Simulation summary

According to DFT-PBEsol, Li substituting for Ge (site 2 of 4) in Sn3Ge4S3Se4 (Cm) (1 in 12) has a theoretical highest occupied to lowest unoccupied eigenvalue gap of 0.000 eV. According to DFT (r2SCAN), a substitutional Co impurity at the Zn site (Co_Zn) (site 1 of 2) in monoclinic zinc diarsenide (substituted fraction x = 1/8) has a theoretical highest occupied to lowest unoccupied eigenvalue gap of 0.164 eV.